DFT results

## FePt2Cu [P4/mmm]
HISS results
DOS near E$_F$ (about ±0.2 eV): 0.273 states/eV per atom
spin polarization near E$_F$: -14.22 %
maximum site-projected spin moment: 3.545 μB

## vanadium silver copper carbide (V$_4$AgCuC$_2$) [P-6m2]
DFT-PBEsol results
second-order elastic constant C$_{33}$: 287.5 GPa
second-order elastic constant C$_{44}$: 55.44 GPa
Voigt-Reuss-Hill Poisson ratio ν$_{VRH}$: 0.311
isotropic aggregate V$_P$: 6.383 km s⁻¹
S-wave velocity of the polycrystalline material: 3.345 km s⁻¹
Debye temperature (elastic): 491.2 K

## Mg-Y-Au-Hg compound MgYAu$_2$Hg$_2$ [P-3m1], with the lattice vectors of MgYAu$_2$Zn$_2$
HSE12s results
DOS near E$_F$ (about ±0.2 eV): 0.372 states/eV per atom

## Ba-Mg-Zn-Ga compound BaMgZnGa$_2$ [I-4m2], uniaxial strain ε = +2% along [110]
DFT (r2SCAN) results
cell volume per atom: 24.0 Å³/atom

## Be4Mg3Se2Te5 [R3m]
DFT (r2SCAN) results
electron effective mass m*: 0.27 m_0

## Ca-Hf-Nb-Ir compound CaHfNbIr$_2$ [I-4m2]
DFT (r2SCAN) results
cell volume per atom: 21.2 Å³/atom

## Cd-Pt-Ag-Au compound CdPtAgAu$_5$ [Immm]
hybrid DFT (HSE06) results
DOS near E$_F$ (about ±0.4 eV): 0.264 states/eV per atom
isotropic shear modulus μ (Hill approximation): 26.59 GPa
Hill Young's modulus E$_H$: 75.05 GPa
frequency of the highest optical mode at Γ in the computed cell: 162.8 1/cm
mixing enthalpy with respect to I4/mmm Pt$_2$AgAu$_5$ and I4/mmm Cd$_2$AgAu$_5$: -2.254 meV per atom
Voigt-Reuss-Hill Poisson ratio ν$_{VRH}$: 0.411

## zirconium molybdenum carbide (Zr$_2$Mo$_2$C$_3$) [R-3m]
DFT (LDA) results
DOS near E$_F$ (about ±0.2 eV): 0.390 states/eV per atom

## AgAlSiS$_4$ [I-4]
PET-OMAD-S (machine-learned potential) results
cell volume per atom: 20.6 Å³/atom

## LaInSiGe [P3m1]
DFT-PBEsol results
cell volume per atom: 23.6 Å³/atom

## ordered Mg$_{0.75}$Hg$_{0.25}$S [P-43m], (110) biaxial strain, ε = +3%
DD-r2SCANH+SOC results
computed minimum direct band gap: 3.347 eV

## Hf-Ta-Sn compound Hf$_2$TaSn [Cmcm]
DFT-PBEsol results
cell volume per atom: 20.0 Å³/atom